Computed values

| formula | symmetry | case | theory | average binding energy of the Li atoms [eV per atom] | mean deinsertion voltage from the starting composition to the Li-free host [V] | ΔV/V0 on Li insertion (V0 = volume of the Li-free host) [%] | energy of the fully Li-extracted structure relative to competing phases [meV/atom] | voltage averaged over the extraction of all lithium [V] |
|---|---|---|---|---|---|---|---|---|
| LiFe2O2(BO3) | P2/m | element: Li | r2SCAN+U | 4.87 | 4.87 | 2.5 | 176 | 4.87 |